First-principles data

| Formula | Space group | System | Theory | Remark | Result |
|---|---|---|---|---|---|
| V4InC2Sb | P-6m2, #187 | - | PET-OMAD-S (machine-learned potential) | - | Voigt–Reuss–Hill shear modulus 73.68 GPa; E_VRH 190.1 GPa; second-order elastic constant C11 250.3 GPa; second-order elastic constant C12 91.32 GPa; second-order elastic constant C13 106.3 GPa; second-order elastic constant C33 251.9 GPa |
| IrCuAl6 | P4/mmm, #123 | neutral vacant aluminum site (Vac_Al) (next to 8 Al and 4 Cu), calculated in a cell of 32 atoms | GGA-PBEsol | - | D(E) averaged from about 0.4 eV below to about 0.4 eV above E_F 0.406 states/eV per atom |
| BiSeI | Pnma | Te substituting for I, 1 in 8 | DFT-LDA | doubtful: it includes the strain energy of another functional's geometry | substitution energy 2.00 eV |
| Nb5S4 | I4/m | - | r²SCAN | - | lattice parameter a 9.661 angstrom; lattice parameter c 3.334 angstrom |
| SrCaPtAl | R3m | Au substituting for Pt, 25% Au | rMS-RPBEl | - | D(E) averaged from about 0.4 eV below to about 0.4 eV above E_F 0.780 states/eV per atom |
| Sc3In2Al | P4/mmm | neutral Sc-on-In antisite, 24-atom cell, from the pure elements | r²SCAN | - | E_f 0.90 eV |
| Ni2AuCu(110) slab | P4mm, #99 | 5.7 Å thick film | r²SCAN | doubtful: it includes the strain energy of another functional's geometry | surface energy γ 1.65 J/m² |
| CaCrO3 | - | (001) film, slab thickness of about 8 Å | PBEsol+DMFT | not the ground state | largest lasting magnetic moment of any d shell in the paramagnetic regime 2.793 Bohr magnetons; largest equal-time local magnetic moment of any d shell 2.992 Bohr magnetons |
| La9Co2NiBi3 | P-3m1 | - | r²SCAN | - | calculated density 7.423 g cm⁻³; nearest-neighbor distance averaged over all atoms 2.882 angstrom; lattice parameter a 7.562 angstrom; lattice parameter c 9.277 angstrom; avg. distance from Co to its 6 NNs 2.657 angstrom; avg. distance from Ni to its 6 NNs 2.711 angstrom |
| zirconium monochloride | P-3m1, #164 | sheet, 1L | HSE03 | - | D(E) averaged from about 0.2 eV below to about 0.2 eV above E_F 0.510 states/eV per atom |
| anatase TiO2 | I41/amd | La substituting for Ti, 1 in 10 | HSE | doubtful: it includes the strain energy of another functional's geometry | substitution energy 4.02 eV |
| Pd4AuCu | - | (110) film, about 12 Å thick, with cadmium in place of the outermost gold | GGA-PBEsol | - | work function 5.00 eV |
| Ir3Co5 | I4/mmm | - | r2SCAN+rVV10 | - | D(E) averaged from about 0.4 eV below to about 0.4 eV above E_F 1.036 states/eV per atom; spin polarization near the Fermi level -38.83 %; largest atomic spin magnetic moment 2.075 Bohr magnetons |
| Ti3Hf2C2N3 | R-3m, #166 | hafnium-site tin (Sn_Hf), on 1 of 8 sublattice sites | SCAN+rVV10 | doubtful: it includes the strain energy of another functional's geometry | substitution energy 6.55 eV |
| tungsten tetrachloride | C2/m, #12 | neutral vacant tungsten site (Vac_W), 40-atom host supercell, Cl-rich regime | rVV10 | - | E_f -1.77 eV |
| Ga6Te5Se | - | gallium-site tin (Sn_Ga) (site 2 of 6) in a sheet, on 1 of 18 sublattice sites | GGA-PBEsol | - | theoretical widest band gap in the vicinity of the Fermi level 0.687 eV; theoretical HOMO-LUMO energy gap ΔE_HL 0.000 eV |
| molybdenum triiodide | Pmmn, #59 | neutral molybdenum-on-iodine antisite defect (Mo_I) (site 2 of 4), calculated in a cell of 32 atoms | r2SCAN+rVV10 | - | mean radial displacement of the defect's first coordination shell (positive outward) -0.622 angstrom; largest atomic shift in the host crystal 0.989 angstrom |
| perovskite YTiO3 | - | titanium-site ruthenium (Ru_Ti), on 1 of 8 sublattice sites | r²SCAN | - | lattice parameter a 5.704 angstrom; b-axis lattice constant 7.607 angstrom; lattice parameter c 5.287 angstrom; average bond length at the dopant site (6 nearest neighbors) 2.114 angstrom; volume change per atom -0.292 % |
| copper hydride | P63mc, #186 | copper-site lead (Pb_Cu), on 1 of 18 sublattice sites | PET-OMAD-S (machine-learned potential) | - | substitution energy 1.17 eV |
| rhombohedral potassium niobate | R3m, #160 | niobium-site calcium (Ca_Nb), on 1 of 7 sublattice sites | DD-RSH-CAM | doubtful | theoretical widest band gap in the vicinity of the Fermi level 3.406 eV |
| NbRu2Fe | P4/mmm, #123 | neutral vacant ruthenium site (Vac_Ru), 32-atom supercell, elemental reference states | r2SCAN+rVV10 | - | E_f 2.13 eV |
| Mg3Ag4Al | I4/mmm, #139 | magnesium-site gold (Au_Mg) (14-fold site), 16.7% Au substitution | rev-vdW-DF2 | - | D(E) averaged from about 0.4 eV below to about 0.4 eV above E_F 0.271 states/eV per atom |
| SrCaSO | I41md | - | LMBJ | - | average electron effective mass 0.60 mₑ |
| HgZn2O3 | Fdd2, #43 | zinc-site indium (In_Zn) (site 1 of 3), on 1 of 8 sublattice sites | HSE | doubtful: it includes the strain energy of another functional's geometry | substitution energy -0.06 eV |